Calculated properties

Task: estimate the PBE0+D3(BJ) result for monoclinic Y3In2Al2GaN8 (space group Cm) ([100] axis strained uniaxially by -2.4%).
Answer: calculated direct band gap 3.322 eV

Task: estimate the PBE0@PBE result for alpha-CaAlF5 (space group C2/c) (+1.5% shear strain between [001] and [010]).
Answer: calculated direct band gap 10.17 eV

Task: estimate the r²SCAN+rVV10 result for monoclinic ordered PbS0.5Se0.25Te0.25 (space group Pm).
Answer: calculated direct band gap 0.651 eV

Q: What does PBEsol+D3(BJ) give for monoclinic NaN3 (space group C2/m) (pressure: 6 GPa)?
A: The calculated direct band gap is 4.593 eV.